Computed values

Formula & Space group & System & Functional & Remark & Result \\
\hline
Fr2NiCl6 & Fm-3m, no. 225 & (110) facet, film thickness 10.9 Å & HSE & - & calculated band-gap energy 1.94 eV \\
TaRuCoZn & F-43m, no. 216 & (110) facet, film thickness 8.5 Å & GGA-PBEsol & - & density of electronic states g(E) within roughly 0.2 eV on either side of the Fermi level 0.635 states/eV per atom \\
Cr3Fe & R-3m & (0001) surface, 6.4 Å film & GGA-PBEsol & - & mean distance to the closest neighbouring atom 2.279 Å; vertical distance between the film's topmost and bottommost nuclei 5.477 Å; shortest nearest-neighbor distance 2.172 Å \\
Sn5Te6 & C2/m & (110) surface, 12.4 Å film & WC & - & work function 4.56 eV \\
CaLa3InSnGe4 & Pm & - & SevenNet-l3i5 (machine-learned potential) & - & isotropic aggregate V_S 1.783 km s⁻¹; θ_D^el 200.8 K \\
MoCoGa & F-43m & - & HISS & - & calculated max. energy gap near E_F 0.638 eV; calculated gap between the highest occupied and lowest unoccupied levels 0.638 eV \\
Pb5CdSe3Te3 & P1, no. 1 & neutral cadmium antisite on the tellurium site (Cd_Te) (next to 6 Pb), cell size N_atoms = 24 & GGA-PBEsol & - & average outward breathing displacement of the defect's nearest neighbours -0.033 Å; largest host-atom relaxation distance 0.117 Å \\
ordered Ba2.5Ca0.5Mg2 & P4/mmm, no. 123 & (101) facet, film thickness 12.6 Å & BEEF-vdW & doubtful: it includes the strain energy of another functional's geometry & surface formation energy 0.51 J/m² \\
AgSn4Se5 & I4/m & (110) surface, 13.0 Å film & PBEsol+D3 & - & density of electronic states g(E) within roughly 0.2 eV on either side of the Fermi level 0.355 states/eV per atom \\
GaB2P3 & P3m1, no. 156 & zinc-on-gallium substitution (Zn_Ga) (site 1 of 2), 1 in every 8 substituted & r²SCAN & - & substitution energy -0.03 eV \\
ordered Ta0.25Nb0.75C & Pm-3m, no. 221 & neutral carbon vacancy (V_C) (next to 4 Nb and 2 Ta), cell size N_atoms = 32 & r²SCAN & - & density of electronic states g(E) within roughly 0.4 eV on either side of the Fermi level 0.359 states/eV per atom \\
ordered Ga0.4Al0.6 & R-3m, no. 166 & (10-11) facet, film thickness 10.0 Å & HSE & - & work function 4.24 eV \\
Ti2WMn3 & P4/mmm, no. 123 & neutral manganese vacancy (V_Mn) (8-fold site), 24-atom simulation cell, with respect to the elemental phases & SOGGA & doubtful: it includes the strain energy of another functional's geometry & formation energy 2.58 eV \\
Ba2Sn3O8 & C2/m, no. 12 & (110) facet, film thickness 11.4 Å & HSE & - & calculated minimum direct energy gap 3.689 eV \\
Sr5InGe2 & Fmmm, no. 69 & neutral germanium antisite on the indium site (Ge_In), 32-atom simulation cell, with respect to the elemental phases & PET-MAD-S 1.6 (machine-learned potential) & - & formation energy -0.46 eV \\
Sr2PdIn2Sn4 & I4/mmm & (101) surface, 5.7 Å film & r2SCAN+D3(BJ)-ATM & - & work function 3.21 eV \\